{"compound": "Bi (elemental bismuth)", "system": "(11-20) film, ca. 9 Å thick, outermost bismuth exchanged for tin", "method": "PBEsol", "DOS near E_F (about ±0.2 eV) [states/eV per atom]": 0.539}
{"compound": "ZrNbC₂", "space_group": "R3̄m", "system": "V_Nb⁰, 28-atom supercell, referenced to the pure elements", "method": "PBEsol", "E_f [eV]": 7.04}
{"compound": "MgCdZn₂O₄", "space_group": "P3m1", "system": "Oᵢ⁰, 32-atom supercell, referenced to the pure elements", "method": "MACE-MPA-0 (machine-learned potential)", "E_f [eV]": 1.23}
{"compound": "Sc2B2S5O", "space_group": "C2", "method": "MACE-MPA-0 (machine-learned potential)", "atomic volume [Å³/atom]": 17.2}
{"compound": "EuCd₂As₂ (0001) surface", "space_group": "P3̄m1", "system": "21.3 Å thin film", "method": "PBEsol", "remark": "doubtful", "DOS near E_F (about ±0.2 eV) [states/eV per atom]": 0.280, "electron spin polarization in an energy window around E_F [%]": 88.13}
{"compound": "PbZrS₂F₂", "space_group": "P4mm", "system": "sheet, number of layers: 2", "method": "r2SCAN", "remark": "doubtful", "electron work function [eV]": 7.05}
{"compound": "L12 AuCu3", "space_group": "Pm-3m", "system": "(111) surface, 8.7 Å film", "method": "PBE+D3(BJ)", "remark": "doubtful: it includes the strain energy of another functional's geometry", "surface energy per unit area [J/m2]": 1.83}
{"compound": "CaPbZrHfO6", "space_group": "R3m", "method": "PBE", "remark": "doubtful", "average electron effective mass [m₀]": 0.47}